Simulation summary

Compound, Symmetry, Functional, Result
orthorhombic SrAg5Zn2, #71, r²SCAN, ħω_p 5.61 eV; √⟨v_F²⟩ 8.00 ×10⁵ m/s; figure of merit ρ0λ 13.4 ×10⁻¹⁶ Ω m²; lowest Drude plasma frequency 5.34 eV; maximum Drude plasma frequency 6.08 eV; ρλ along the most favorable axis 11.7 ×10⁻¹⁶ Ω m²
orthorhombic Ca5Po4Se, #71, r²SCAN+SOC, spin-orbit-induced spin splitting in the valence band 0.00 meV; valence-band spin-splitting coefficient α 0.00 eV Å; conduction band spin-splitting energy 0.00 meV; CB spin-splitting coefficient α 0.00 eV Å
hexagonal Hf2CTe, #194, r²SCAN, C_abs/V of a small sphere in water (400–700 nm) 18 μm²/μm³; C_abs/V of a small sphere in water (700–1350 nm) 5.9 μm²/μm³
cubic Cu3MgFe4O12, #204, r²SCAN+U, abs(CQ) for Mg 1.24 MHz; position of the highest-frequency peak in the magnesium NQR spectrum 0.373 MHz; Vzz(Fe) -3.23 ×10²¹ V/m²; ηQ(Fe) 0.36; Vzz(O) -10.1 ×10²¹ V/m²; ηQ(O) 0.33